Computed values

Compound & Symmetry & System & Method & Remark & Result \\
\hline
a free-standing (100) film of 8 cation layers cut from tetragonal (P42/nmc) HfO2 & - & indexed on a 3.6 × 3.6 × 5.2 Å cell, with 3 NH3 taken up on each face per 37 Å² cell & r2SCAN+rVV10 & not checked against measurements; some molecules are loosely bound and turn easily; sensitive to the arrangement of H & average cation–NH$_2$ bond length for NH$_2$ coordinated to 1 cation on the higher-vacuum-level face 2.14 Å; average net Bader charge of NH$_2$ with 1 cation neighbor at the higher-vacuum-level surface -0.65 e; mean Bader charge of NH3 bound to no cations (at the face with the higher vacuum level) -0.01 e; average cation–NH$_3$ bond length for NH$_3$ coordinated to 1 cation on the higher-vacuum-level face 2.31 Å; average net Bader charge of NH$_3$ with 1 cation neighbor at the higher-vacuum-level surface 0.05 e; mean cation–O bond length for 3-coordinate O on the higher-vacuum-level side 2.11 Å \\
single Cu atom on freestanding pristine graphene & - & - & HSE06+rVV10 on r2SCAN+rVV10 geometries & not checked against measurements & through-plane migration barrier across the sheet from the landing site 9.47 eV \\
CH$_3$N(CH$_3$)CH(O)CHN(CH$_3$)CH$_3$/Co(0001) adsorption system & - & - & rev-vdW-DF2 & - & q$_{Bader}$(ads) -0.76 e; work-function difference between the surface with and without the adsorbate, one adsorbate per 0.85 nm² -1.71 eV; highest harmonic vibrational frequency of the adsorbate 3037 cm⁻¹ \\
SiMe3(NMe2) adsorbed on bare TiN(111), ending in Ti & - & coverage 1.08 per nm², reacted: split into SiC4H10N (on Ti), 2 × H (on Ti) and CH3 (on Ti), 1 Si-C and 2 C-H bonds opened & rev-vdW-DF2 & the same calculation in r2SCAN+rVV10 missed its lab check; other products may be lower & reactive chemisorption energy, gas-phase reference (negative = exothermic) -4.97 eV \\
the reaction Ru(PF3)5* → Ru(PF3)4* + PF3* on Ru(0001) precovered with 7.5 O per nm² & - & 1.59 nm² cell & harmonic transition-state theory on RPBE//rev-vdW-DF2 & the reactant is unbound in this method, so this means little & log10(k$_f$/s⁻¹) at 200 °C -8.7; log10(k$_f$/s⁻¹) at 300 °C -5.0; log10(k$_f$/s⁻¹) at 400 °C -2.4 \\
TiSi & #62 & single Ti self-diffusion hop by the vacancy mechanism, 3.23 Å hop along (0.15, 0.5, 0.5) in fractional coordinates & RPBE & not checked against measurements & activation barrier for the jump 3.27 eV \\
H-Si(111) surface with each top Si atom singly terminated & - & etch step (*Si)3Si• + XeF2(g) → (*Si)3SiF + XeF(g) (the dangling bond taking F from XeF2), computational cell spanning 1.15 nm² in the surface plane & HSE06-D3(BJ)//r2SCAN+rVV10 & its k-points omit Γ, so the gap may be too wide & calculated pre-reaction bandgap of the thin slab with surface states 1.49 eV; E$_{HOMO}$ − E$_{vac}$ of the slab before reaction -5.30 eV; slab conduction band minimum (CBM) including surface states, relative to vacuum, before reaction -3.80 eV \\
α-cristobalite SiO2(101) with 4.9 single silanols per nm² & - & gain peak (mostly the O-H stretch of weakly hydrogen-bonded OH bonded to Si; the 3rd highest in wavenumber of 4 such) in the infrared difference spectrum (after less before, reacting groups only, field normal to the surface, 20 cm-1 line width) of the step O-H* + MoOCl4 → O-MoOCl3* + HCl, 1.6 nm² cell & r2SCAN+rVV10 & not checked against measurements; the product may have lower forms & IR intensity increase ΔI per cell, as one line of the same peak height 16 km/mol \\